Computed values

Within HSE06, CuPdTe3 (space group P21/m) is found to have a theoretical SOC-corrected band gap of 0.00 eV.
Within r²SCAN, Pt$_{2}$AuAl (space group P4/mmm) is found to have a theoretical SOC-corrected band gap of 0.00 eV.
Within r²SCAN, YPd$_{6}$Au$_{5}$ (space group Cmmm) is found to have a theoretical SOC-corrected band gap of 0.00 eV.
Within r2SCAN+rVV10, Rb$_{2}$PtI$_{5}$ (space group Cmmm) is found to have a theoretical SOC-corrected band gap of 0.00 eV.